{"formula": "C2H4(a) → CH2CH(a) + H(a) on TiN(100)-N/Ti", "xc": "harmonic transition-state theory on RPBE//rev-vdW-DF2", "remark": "the reactant is unbound in this method, so this means little", "log₁₀ of the forward rate constant k_f (s⁻¹) at 200 °C": -1.0, "log₁₀ of the forward rate constant k_f (s⁻¹) at 300 °C": 1.3, "log₁₀ of the forward rate constant k_f (s⁻¹) at 400 °C": 2.9}
{"formula": "Si(nPr)(OMe)3 adsorbed on bare β-Mo2N(001)", "case": "coverage 0.69 per nm², intact", "xc": "r2SCAN+rVV10", "remark": "the surface is metastable, as it has a lower form", "total Bader charge summed over the adsorbate atoms, net of nuclear charge [e]": 0.02, "work function shift upon adsorption [eV]": -0.90}
{"formula": "the reaction Ru(CH3C(CH)CHC(CH2)CH3)(dmpd)* → Ru(dmpd)* + CH3C(CH)CHC(CH2)CH3* on Ru(0001)", "case": "dmpd: 2,4-dimethylpentadienyl", "xc": "harmonic transition-state theory on optB88-vdW//rev-vdW-DF2", "remark": "the same calculation in rev-vdW-DF2 missed its lab check on barriers", "log₁₀ of the forward rate constant k_f (s⁻¹) at 200 °C": 8.7, "log₁₀ of the forward rate constant k_f (s⁻¹) at 300 °C": 9.6, "log₁₀ of the forward rate constant k_f (s⁻¹) at 400 °C": 10.3, "log10 of the reverse rate coefficient in s⁻¹ per surface site at 300 °C, for unit coverages of the reacting species": 6.1}
{"formula": "bare W(110)", "case": "ordered monolayer of the amine C18H39N (R-NH2 → RNH2*, R = octadecyl), 4.04 molecules per nm², 2 per cell", "xc": "rev-vdW-DF2", "remark": "this kind of calculation missed its lab check; such tilts were far too large", "average chain tilt angle with respect to the surface normal [degrees]": 47}
{"formula": "B at the coincidence interface of Rh(111) with TiN(001)", "case": "one solute atom per 1.00 nm², matched at 16:11 surface cells, rotated by 4.3°, TiN strained by 2.4% and -0.8%", "xc": "r2SCAN meta-GGA", "remark": "not checked against measurements; an idealized interface, with no sites tried inside the TiN; the host has moments that may be an artifact", "E_seg,FS (interstitial site in bulk Rh, solute on the TiN fracture surface, negative if favourable) [eV]": 1.87}
{"formula": "organosilicate glass (SiCOH) with CH3/Si = 1 (Si22C22O33H66 model)", "case": "reaction Si-CH3 + HF → Si-F + CH4 of one molecule with one Si-CH3 bond, at the bond with the lowest transition state found", "xc": "PBE0-D3(BJ) on r2SCAN+rVV10 geometries", "remark": "barely checked against measurements; the glass is a bond-switching model; probably about 0.2 eV too low, to judge by coupled cluster on molecules", "E_a (from the molecule's lowest state next to the bond) [eV]": 1.88}
{"formula": "aqueous cleavage of the Si-O bond of Si(OSi(OH)3)2F-OSi(OH)3 (a cluster model of SiO2) by HF2⁻", "case": "3 further explicit waters, etchant at 1 mol/L, associative path", "xc": "r2SCAN-D4/SMD//B3LYP-D4", "remark": "this method missed its lab check", "Δ‡G at 25 °C (greatest increase from the reactants or any preceding local minimum) [kJ mol⁻¹]": 48.8, "common logarithm of the transition-state theory (TST) rate per bond per second in 1 molar etchant at 25 °C": 4.3}
{"formula": "the reaction SiFI2* → SiI2* + F* on Si-terminated MnP-type RhSi(011) (axes b < a < c)", "xc": "harmonic transition-state theory on rev-vdW-DF2", "remark": "this method missed its lab check on barriers; a lower path, on which other bonds change too, may exist", "log₁₀ of the forward rate constant k_f (s⁻¹) at 200 °C": 6.7, "log₁₀ of the forward rate constant k_f (s⁻¹) at 300 °C": 7.7, "log₁₀ of the forward rate constant k_f (s⁻¹) at 400 °C": 8.4, "log10 of the reverse rate coefficient in s⁻¹ per surface site at 300 °C, for unit coverages of the reacting species": 3.3}